First-principles data

crystal	space group	functional	result
NbPd9Al2	P4/mmm	DFT-r2SCAN	unscreened intraband plasma energy 3.04 eV; lowest bare plasma energy over all polarisations 2.54 eV; solar absorptance at zero transmittance 38 %; T$_{lum}$ (film thickness 10 nm) 13 %; spectral extent of optical hyperbolicity 0.00 eV; average interband ε₂ between 800 and 2500 nm 38
orthorhombic lanthanum aluminum germanide La$_{5}$Al$_{2}$Ge$_{2}$	Cmce, orthorhombic	DFT-r2SCAN	unscreened intraband plasma energy 1.90 eV; lowest bare plasma energy over all polarisations 0.85 eV; lowest plasmon frequency 12.45 eV; solar absorptance at zero transmittance 47 %; T$_{lum}$ (film thickness 10 nm) 28 %; spectral extent of optical hyperbolicity 0.00 eV
tetragonal Ti$_{2}$Ni$_{2}$Cu$_{2}$GaAl	P$\bar{4}$m2, tetragonal	DFT-r2SCAN	unscreened intraband plasma energy 3.22 eV; lowest plasmon frequency 15.76 eV; solar absorptance at zero transmittance 48 %; T$_{lum}$ (film thickness 10 nm) 29 %; spectral extent of optical hyperbolicity 0.00 eV; average interband ε₂ between 800 and 2500 nm 34
tetragonal Zr-Rh-Al compound ZrRh$_{5}$Al$_{4}$	P4/mmm, tetragonal	DFT-r2SCAN	unscreened intraband plasma energy 4.48 eV; lowest bare plasma energy over all polarisations 4.28 eV; lowest plasmon frequency 20.01 eV; negative of the ratio of the real to the imaginary part of the permittivity at 633 nm 0.13; solar absorptance at zero transmittance 44 %; T$_{lum}$ (film thickness 10 nm) 29 %
tetragonal lanthanum scandium magnesium germanide LaScMgGe$_{2}$	I$\bar{4}$m2, tetragonal	DFT-r2SCAN	unscreened intraband plasma energy 2.71 eV; lowest bare plasma energy over all polarisations 2.26 eV; lowest plasmon frequency 13.94 eV; solar absorptance at zero transmittance 50 %; T$_{lum}$ (film thickness 10 nm) 29 %; spectral extent of optical hyperbolicity 0.04 eV
rhombohedral Ba-La-Rh compound Ba$_{2}$LaRh	R3m, rhombohedral	DFT-r2SCAN	unscreened intraband plasma energy 1.85 eV; lowest bare plasma energy over all polarisations 1.77 eV; lowest plasmon frequency 8.60 eV; solar absorptance at zero transmittance 50 %; T$_{lum}$ (film thickness 10 nm) 38 %; spectral extent of optical hyperbolicity 0.00 eV
tetragonal Pd-Pt-Au compound Pd$_{4}$PtAu	P4/mmm, tetragonal	DFT-r2SCAN	unscreened intraband plasma energy 6.14 eV; lowest bare plasma energy over all polarisations 5.61 eV; negative of the ratio of the real to the imaginary part of the permittivity at 633 nm 0.83; solar absorptance at zero transmittance 26 %; T$_{lum}$ (film thickness 10 nm) 23 %; spectral extent of optical hyperbolicity 0.00 eV
hexagonal Sc-Rh-Sn compound ScRhSn	P$\bar{6}$2m, hexagonal	DFT-r2SCAN	unscreened intraband plasma energy 3.39 eV; lowest bare plasma energy over all polarisations 2.85 eV; solar absorptance at zero transmittance 51 %; T$_{lum}$ (film thickness 10 nm) 20 %; average interband ε₂ between 800 and 2500 nm 13